Compound, Space group, Method, Shear modulus [GPa], Young's modulus [GPa], experiment
tetradymite (Bi14Te13S8), "R-3, no. 148", r²SCAN+rVV10, 18, 44, -
zinc-blende BeO, -, r2SCAN meta-GGA, 166, 399, "BeO (P63mc): Young's modulus = 345 GPa; BeO (bromellite, P63mc): shear modulus = 161.8 GPa (ultrasonic)"
tetragonal In2AsS, "P4/mmm, no. 123", r²SCAN+rVV10, 42, 107, -
orthorhombic sodium copper antimonide (Na2CuSb), "Cmcm, no. 63", r²SCAN+rVV10, 17, 43, -
tetragonal intermetallic ZrZnGa2, "P4/mmm, no. 123", r2SCAN meta-GGA, 73, 180, -
tetragonal Sn4In8Cd3FeAs16, "I-4m2, no. 119", r²SCAN+rVV10, 27, 70, -
hexagonal hafnium manganese silicide (HfMn6Si6), "P6/mmm, no. 191", r2SCAN meta-GGA, 133, 320, -
monoclinic gadolinium hafnium nitride (Gd2HfN3), "C2/m, no. 12", r2SCAN meta-GGA, 138, 334, -
Ta2Cr, I4/mmm, DFT-LDA, 52, 144, -
orthorhombic intermetallic ScZr2Bi, "Cmcm, no. 63", DFT (PBEsol), 33, 88, -
Mg2Ni3Si, R-3m, r²SCAN+rVV10, 85, 214, -
triclinic Fe7GaP8O32, "P1, no. 1", r²SCAN+U, 14, 26, -
NiSb2O4, P42/mbc, r²SCAN+U+rVV10, 20, 54, -
rhombohedral intermetallic Nb2W3Mo2, "R-3m, no. 166", r2SCAN meta-GGA, 116, 303, -
orthorhombic intermetallic La2Ni2Zn, "Immm, no. 71", r2SCAN meta-GGA, 20, 54, -
monoclinic intermetallic Co3Ni8, "C2/m, no. 12", r2SCAN meta-GGA, 102, 265, -
Dy3TaO7, C2221, r2SCAN meta-GGA, 90, 225, -
CdAlSbTe, R3m, r²SCAN+rVV10, 12, 34, -
black dioptase (CuSiO3), R-3, r²SCAN+U+rVV10, 34, 91, -
trigonal calcium beryllium oxide (CaBeO2), "P3121, no. 152", r2SCAN meta-GGA, 86, 216, -
tetragonal Sn7FeMg8Cu16Te32, "I-42m, no. 121", r²SCAN+rVV10, 17, 47, -
YAg7Al5, Imm2, r2SCAN meta-GGA, 43, 114, -
PbSnTe2, R-3m, r²SCAN+rVV10, 30, 73, -
YHf4N4, I4/m, r2SCAN meta-GGA, 137, 339, -